Calculated properties

SiOCN glass (H atomic fraction 11%, model stoichiometry Si40O40N18C10H14), reaction Si-O + HCl → Si-Cl + H-O of one molecule with one Si-O bond, for cleavage of one 1.63 Å bond chosen for its low transition- and final-state energies, with attack on Si bound to 4 O and the leaving O bridging 2 Si at 144°
functional: PBE0-D3(BJ) on r²SCAN+rVV10 geometries
remark: the glass is a bond-switching model
calculated E_LUMO − E_HOMO at Γ for the starting cell without the molecule: 6.46 eV
calculated Eg(Γ) of the cell in the reactant complex: 6.46 eV
calculated Γ-point band gap of the cell at the transition state: 6.46 eV
calculated HOMO–LUMO gap of the product cell at Γ: 6.45 eV

glassy Zr2Al2O7, reaction Al-O + H2 → Al-H + H-O of one molecule with one Al-O bond, single site picked for low TS energy, d(Al–O) = 1.81 Å, attacked Al coordination 5 O, leaving O coordination 1 Al + 2 Zr, angles to the bond at that O = 101°, 125°
functional: PBE0-D3(BJ) on r²SCAN+rVV10 geometries
remark: a learned potential made the glass
calculated E_LUMO − E_HOMO at Γ for the starting cell without the molecule: 5.81 eV
calculated Eg(Γ) of the cell in the reactant complex: 5.80 eV

amorphous Si4O5N2, reaction Si-N + HBr → Si-Br + H-N of one molecule with one Si-N bond, at one 1.73 Å bond picked as typical, with the attacked Si bonded to 2 O and 2 N, and the leaving N to 3 Si at angles of 107° and 129° to the bond
functional: PBE0-D3(BJ) on r²SCAN+rVV10 geometries
remark: a learned potential made the glass; the attacked bond doesn't fully break
calculated HOMO–LUMO gap of the product cell at Γ: 5.43 eV

glassy Ga2O3, reaction Ga-O + NH3 → Ga-NH2 + H-O of one molecule with one Ga-O bond, scission of a representative 1.88 Å bond, with 4 O around the attacked gallium and 3 Ga around the leaving oxygen, whose other bonds lie 123° and 136° from it
functional: PBE0-D3(BJ) on r²SCAN+rVV10 geometries
remark: a learned potential made the glass; the attacked bond doesn't fully break
calculated Γ-point band gap of the cell at the transition state: 4.27 eV
calculated HOMO–LUMO gap of the product cell at Γ: 4.35 eV

glassy GeSe2, reaction Ge-Se + H2O → Ge-OH + H-Se of one molecule with one Ge-Se bond, one bond chosen as representative, 2.4 Å long, coordination 4 Se at the attacked Ge and 2 Ge at the leaving Se, angle at that Se 101°
functional: PBE0-D3(BJ) on r²SCAN+rVV10 geometries
remark: a learned potential made the glass; the highest of 2 saddles
calculated Γ-point band gap of the cell at the transition state: 2.19 eV

a-Si:H with 10 at.% H (H12Si108 model), reaction Si-H + NH3 → Si-NH2 + H2 of one molecule with one Si-H bond, cleaving one typical 1.5 Å bond, attacked Si center with r_Si–H = 1.50 Å and r_Si–Si = 2.30/2.32/2.32 Å, leaving H coordinated by 1 Si
functional: PBE0-D3(BJ) on r²SCAN+rVV10 geometries
remark: a learned potential made the glass; the highest of 2 saddles
calculated Γ-point band gap of the cell at the transition state: 1.79 eV

glassy Hf2Si2O5N2, reaction Si-N + H2 → Si-H + H-N of one molecule with one Si-N bond, at one 1.68 Å bond picked as typical, with the attacked Si bonded to 2 O and 2 N, and the leaving N to 2 Si and 1 Hf at angles of 126° and 134° to the bond
functional: PBE0-D3(BJ) on r²SCAN+rVV10 geometries
remark: a learned potential made the glass; the attacked bond doesn't fully break; a higher saddle may lie on the way
calculated Γ-point band gap of the cell at the transition state: 5.15 eV

hydrogenated a-C containing 36 atom % H (C96H54 supercell), reaction C-C + HBr → C-Br + H-C of one molecule with one C-C bond, at one 1.58 Å bond picked for a low transition state, with the attacked C bonded to 1 H and 2 C, and the leaving C to 4 C at angles of 91°, 113° and 133° to the bond
functional: PBE0-D3(BJ) on r²SCAN+rVV10 geometries
remark: the glass is a bond-switching model; the highest of 2 saddles
calculated Γ-point band gap of the cell at the transition state: 3.25 eV

BPSG with an atomic ratio B:P:Si = 3:2:14 (modeled as Si28B6P4O75), reaction Si-O + HBr → Si-Br + H-O of one molecule with one Si-O bond, one site selected for a low-lying product, d(Si–O) = 1.6 Å, ∠Si–O–B = 140°, attacked Si with 4 O neighbors, leaving O with 1 B and 1 Si
functional: PBE0-D3(BJ) on r²SCAN+rVV10 geometries
remark: the glass is a bond-switching model
calculated E_LUMO − E_HOMO at Γ for the starting cell without the molecule: 7.63 eV
calculated Eg(Γ) of the cell in the reactant complex: 7.37 eV
calculated Γ-point band gap of the cell at the transition state: 6.40 eV
calculated HOMO–LUMO gap of the product cell at Γ: 7.66 eV

a-SiO2 with OH:Si = 1:6 (Si36O75H6 cell), reaction Si-O + HBr → Si-Br + H-O of one molecule with one Si-O bond, attack on the Si of an SiO4 unit at one 1.64 Å bond chosen for a low saddle point, leaving O shared by 2 Si with a bridging angle of 125°
functional: r²SCAN+rVV10
remark: the glass is a bond-switching model
calculated E_LUMO − E_HOMO at Γ for the starting cell without the molecule: 6.28 eV
calculated Eg(Γ) of the cell in the reactant complex: 5.72 eV
calculated HOMO–LUMO gap of the product cell at Γ: 5.73 eV

organosilicate glass (SiCOH) with CH3/Si = 1/3 (Si30C10O55H30 model), reaction Si-O + CH3OH → Si-OCH3 + H-O of one molecule with one Si-O bond, attack on the Si of an SiO4 unit at one 1.63 Å bond chosen for a low saddle point, leaving O shared by 2 Si with a bridging angle of 126°
functional: r²SCAN+rVV10
remark: the glass is a bond-switching model
calculated E_LUMO − E_HOMO at Γ for the starting cell without the molecule: 6.27 eV
calculated Eg(Γ) of the cell in the reactant complex: 5.01 eV
calculated Γ-point band gap of the cell at the transition state: 6.20 eV
calculated HOMO–LUMO gap of the product cell at Γ: 6.27 eV

glassy AlN, reaction Al-N + CH3OH → Al-OCH3 + H-N of one molecule with one Al-N bond, single reaction site chosen for low E_product, 1.83 Å bond, first shell of attacked Al: 4 N, of leaving N: 3 Al, θ at N = 116° and 136° relative to the bond
functional: PBE0-D3(BJ) on r²SCAN+rVV10 geometries
remark: a learned potential made the glass
calculated E_LUMO − E_HOMO at Γ for the starting cell without the molecule: 4.14 eV

glassy Zn2SiO4, reaction Si-O + HCl → Si-Cl + H-O of one molecule with one Si-O bond, single site picked for low TS energy, d(Si–O) = 1.63 Å, attacked Si coordination 4 O, leaving O coordination 1 Si + 2 Zn, angles to the bond at that O = 98°, 110°
functional: PBE0-D3(BJ) on r²SCAN+rVV10 geometries
remark: a learned potential made the glass; the molecule splits at another bond first
calculated HOMO–LUMO gap of the product cell at Γ: 4.83 eV

glassy Al3O3N, reaction Al-O + HCl → Al-Cl + H-O of one molecule with one Al-O bond, single site chosen for a low-energy product: bond length 1.7 Å, Al under attack with 4 O neighbors, departing O with 2 Al neighbors and a bond angle of 166°
functional: PBE0-D3(BJ) on r²SCAN+rVV10 geometries
remark: a learned potential made the glass
calculated E_LUMO − E_HOMO at Γ for the starting cell without the molecule: 5.47 eV

glassy GeSe, reaction Ge-Ge + CH3OH → Ge-OCH3 + H-Ge of one molecule with one Ge-Ge bond, d(Ge–Ge) = 2.52 Å, bond selected for a low-lying TS and product, attacked Ge bonded to 3 Se + 1 Ge, leaving Ge bonded to 2 Se + 2 Ge, angles 96°, 102°, 140° to the bond
functional: PBE0-D3(BJ) on r²SCAN+rVV10 geometries
remark: a learned potential made the glass
calculated E_LUMO − E_HOMO at Γ for the starting cell without the molecule: 1.97 eV
calculated Eg(Γ) of the cell in the reactant complex: 1.93 eV
calculated HOMO–LUMO gap of the product cell at Γ: 1.86 eV